Simulation summary

r2SCAN gives triclinic CuAg$_3$Ge$_2$Se$_2$Te$_4$ in P1 a mean distance from Cu to its 4 nearest neighbours of 2.538 Å.

PBEsol predicts that NaCu2Ag3Cl6 in C2 has a mean distance from Cu to its 4 nearest neighbours of 2.290 Å and a mean distance from Na to its 4 nearest neighbours of 2.680 Å.

HSE06 gives Cu2CdGeS3Se in Cm a mean distance from Cu to its 4 nearest neighbours of 2.358 Å.

r2SCAN gives monoclinic CuAgGe$_4$P$_6$ in Cm a mean distance from Cu to its 4 nearest neighbours of 2.277 Å and a mean distance from Ag to its 4 nearest neighbours of 2.432 Å.